{"compound": "bare rutile TiO2(110)", "system": "surface Ti atom (bonded to 5 O, and to N of the adsorbate; 0.7 Å below the adsorbate-free surface's top heavy atom) beside the adsorbed product of the step SiH3(NiPr2) → SiH3* + NiPr2*, coverage 0.87 per nm²", "method": "PBEsol ΔSCF on r2SCAN+rVV10 geometries", "remark": "its lab check passed, but had no case like this; the product may have lower forms; less sure for a transition metal in a compound", "Ti 2p3/2 CLS relative to the substrate component [eV]": -0.52}
{"compound": "cubic cobalt disilicide", "space_group": "Fm-3m", "system": "fluorite phase, (110)[1-10] shear deformation with the remaining strain components free to relax", "method": "DFT (r2SCAN)", "remark": "not checked against measurements; approximate; only a few wavevectors were tested", "soft-phonon-limited theoretical strength (true stress) [GPa]": 10.2, "shear strain (engineering) at the first loss of stability [%]": 19.0}
{"compound": "bare AlN(10-10)", "system": "ordered monolayer of the phosphonic acid C6H2F5O3P (R-PO(OH)2 → RPO3H* + H*, R = pentafluorophenyl, H* on a surface anion)", "method": "r2SCAN+rVV10 on rev-vdW-DF2 geometries", "remark": "not checked against measurements; a small difference, which magnifies errors; at one density or more, protons moved, so the layer isn't quite the equation's product; at one density or more, the molecules pull a cation off the surface, and may etch it", "grafting energy per additional molecule between grafting densities of 3.24 and 4.32 nm⁻² (negative = favourable) [eV]": -3.1}
{"compound": "reaction Al(CH3CH(CH2)CH3)(dmap)* → Al(dmap)* + CH3CH(CH2)CH3* on Al-terminated NiAl(100)", "system": "dmap: 1-dimethylamino-2-propoxide", "method": "r2SCAN+rVV10//rev-vdW-DF2", "remark": "this method puts whole depositions too far uphill", "ΔEr (each adsorbed species calculated separately) [eV]": -0.29}
{"compound": "Ga vacancy near the GaN(0001)/Al2SiO5 interface", "system": "6.1 Å into the GaN from interface 1 (Ga-face (0001) GaN against Al2SiO5), site bonded to 4 N", "method": "HISS", "remark": "one site in one model; a metastable level in HSE06; the defect moves or rebonds away from this site; not converged with the cell's size; the same calculation in HSE06 missed its lab check", "+3/+2 trap level above the GaN valence band edge [eV]": 1.36}
{"compound": "wurtzite GaN", "space_group": "P63mc", "system": "Mn on Ga's site next to Sn on Ga's site, charge +1, spin 2, about C1 symmetry, nucleus: Ga with 4 N at 1.92 to 1.96 Å, 3.26 Å from the atom with the most spin", "method": "r2SCAN on HSE06 geometries", "⁶⁹Ga quadrupole coupling constant [MHz]": 10.3, "N↑ − N↓ in the atom's Voronoi cell [electrons]": 0.015}
{"compound": "Si–Si bond breaking by F⁻ attack on SiH2F-SiH3 in water (cluster model for Si)", "system": "explicit solvation by 3 further H2O, 1 mol dm⁻³ etchant, by an associative mechanism", "method": "ωB97M-V/C-PCM//B3LYP-D4", "remark": "this method missed its lab check; the change with temperature is unreliable; rough, as its top isn't a saddle", "log10 of the per-bond transition state theory rate in s⁻¹ at 80 °C in 1 M etchant": 4.0}
{"compound": "amorphous In-Ga-Zn oxide (In:Ga:Zn = 2:1:2)", "system": "O atom (bonded to 4 Zn at 1.92 to 1.98 Å), defect-free, quenched sample 6", "method": "DFT (r2SCAN)", "remark": "such values missed their lab check; a learned potential made the glass", "¹⁷O quadrupolar coupling constant C_Q [MHz]": -1.46, "η (EFG)": 0.66}
{"compound": "cubic ordered Mg0.125Zn0.875Se", "space_group": "F-43m", "system": "Ru at the Zn position, ordered alloy, Wyckoff 4b, NN: 4 Se, d_avg = 2.47 Å, Δμi = 0 vs. pure elements", "method": "rev-vdW-DF2 with HSE06 band edges", "remark": "not checked against measurements", "defect formation energy with EF halfway between the VBM and CBM [eV]": 3.58, "equilibrium charge state for a mid-gap Fermi level [e]": 1}
{"compound": "cubic AlMo3", "space_group": "Pm-3n", "system": "freestanding [111]-oriented nanowire, 0.74 nm in diameter,, 24 atoms/cell, cell formula Al6Mo18", "method": "DFT (r2SCAN)", "remark": "this method missed its lab check on elements' work functions; magnetic here, unlike the bulk, perhaps spuriously", "work function Φ [eV]": 3.74}
{"compound": "cubic aluminum arsenide", "space_group": "F-43m", "system": "lattice Al atom given an initial recoil energy, 10.9 eV PKA bonded to 4 As, 144-atom supercell, 0 K, recoil along [0.27 -0.77 1], 48° from the direction to a bonded neighbor, impact parameter 1.0 Å relative to the Al atom 3.9 Å ahead, single trajectory", "method": "PBEsol on r2SCAN geometries", "remark": "not checked against measurements", "excess energy of the relaxed damaged cell over the undamaged cell [eV]": 4.61}
{"compound": "SiO2", "space_group": "P3121", "system": "cleavage on the (01-11) plane, α-quartz structure, cut between atomic planes 0.94 Å apart, with O outermost on both sides", "method": "DFT (r2SCAN)", "remark": "the indices depend on the axes' setting, which may be turned 180° about c from the usual one", "decohesion stress at 1.4 Å opening without atomic relaxation [GPa]": 20.5, "decohesion stress at 1.9 Å opening without atomic relaxation [GPa]": 7.92, "decohesion stress at 2.6 Å opening without atomic relaxation [GPa]": 2.37, "decohesion stress at 3.6 Å opening without atomic relaxation [GPa]": 0.29}
{"compound": "hydroxylated monoclinic HfO2(-111) with terminal and bridging OH densities of 2.3 and 2.3 nm⁻² respectively", "system": "band of the skeletal bend at Si bonded to C, two Cl and two O (one mode per cell) at the reacting site after the step O-H* + Si(nPr)Cl3 → O-Si(nPr)Cl2* + HCl, computational cell 1.3 nm² in area", "method": "rev-vdW-DF2", "remark": "such values missed their lab check in r2SCAN+rVV10; the product may have lower forms", "ω_harm [1/cm]": 402}
{"compound": "ordered Hf0.5Zr0.5O2", "space_group": "Pc", "system": "complex formed by Ga at the Hf position and Ga at the Hf position, polar orthorhombic phase, Hf and Zr in alternate (001) planes, charge -1, spin 1/2, about C1 symmetry, nucleus: O with 1 Ga at 1.90 Å and 1 Zr at 2.19 Å, with the most spin", "method": "PBEsol on HSE06 geometries", "remark": "this charge is never the stable one", "isotropic hyperfine parameter a for ¹⁷O [MHz]": -26.8, "uniaxial hyperfine constant b of the oxygen-17 nucleus (A∥ = a + 2b) [MHz]": -88.0, "CQ(¹⁷O) [MHz]": -8.38, "N↑ − N↓ in the atom's Voronoi cell [electrons]": 0.577}
{"compound": "amorphous Si3N4 with 4.3 NH2 and 4.3 NH per nm²", "system": "band of the C-H stretch of CH3 bonded to N (the highest in wavenumber of 3 such; 2 modes per cell) at the reacting site after the step N-H* + Hf(NMe2)4 → N-Hf(NMe2)3* + HNMe2, 1.2 nm² cell", "method": "rev-vdW-DF2", "remark": "such values missed their lab check in r2SCAN+rVV10; one small patch, and a learned potential made the glass; the product may have lower forms", "intensity-weighted centroid of the harmonic frequencies [1/cm]": 2993}
{"compound": "N substituting for O near the a-HfO2/a-InGaZn4O7 interface", "system": "6.5 Å deep in the a-InGaZn4O7 layer measured from interface 2, bonded to 1 Ga, 1 In and 2 Zn", "method": "DFT (r2SCAN)", "remark": "one site in one model; includes a wider rearrangement of the stack; not converged with the cell's size; an unsure charge correction; the same calculation in HSE06 missed its lab check", "U_eff (q = +4) [eV]": -0.49, "U_eff (q = +3) [eV]": 0.09, "U_eff (q = +2) [eV]": 0.27}